First-principles data

* cerium-doped HfO2 in the polar Pca2_1 phase, Ce on 12.5% of cation sites, (001) film with ε_xx = ε_yy = -2% in the film plane, one quasirandom Hf28Ce4O64 supercell, monodomain, index 1 for the long axis, index 3 for the polarization direction relative to fluorite: r2SCAN+rVV10 (remark: not checked against measurements) piezoelectric constant d33,f of a clamped film (along its normal) -2.19 pm/V
* titanium-doped Hf0.5Zr0.5O2 in the polar Pca2_1 phase, Ti on 12.5% of cation sites, (111) film with ε_xx = ε_yy = +2% in the film plane, one quasirandom Hf14Zr14Ti4O64 supercell, monodomain, index 1 for the long axis, index 3 for the polarization direction relative to fluorite: r2SCAN+rVV10 (remark: not checked against measurements) piezoelectric constant d33,f of a clamped film (along its normal) -4.52 pm/V